Within HSE06 ΔSCF on r2SCAN+rVV10 geometries, a surface Hf atom (bonded to 6 O, and to O of the adsorbate; 3.1 Å below the adsorbate-free surface's top heavy atom) beside reacted hexafluoroacetylacetone (enol) (split into C5HF6O2 (on Hf) and H (on O)) on amorphous HfO2 with 6.7 OH per nm² (coverage 0.84 per nm²) (remark: its lab check passed, but had no case like this; one small patch, and a learned potential made the glass; its calibration, in a metal, may not carry over; other products may be lower; less sure for a transition metal in a compound) is found to have a Hf 4f7/2 binding energy (referenced to the vacuum level of the adsorbate-free surface, calibrated to one measured line) of 21.18 eV.
Within r2SCAN ΔSCF on r2SCAN+rVV10 geometries, a Hf atom (in Cl3Hf; bonded to 3 Cl, and to 2 O of the surface) of the adsorbed product of the step O-H* + HfCl4 → O-HfCl3* + HCl on hydroxylated α-cristobalite SiO2(101) (single silanols, 4.9 OH/nm²) (areal coverage of 0.61 per square nanometer) (remark: its lab check passed, but had no case like this; its calibration, in a metal, may not carry over; the product may have lower forms; less sure for a transition metal in a compound) is found to have a Hf 4f7/2 binding energy (referenced to the vacuum level of the adsorbate-free surface, calibrated to one measured line) of 23.26 eV.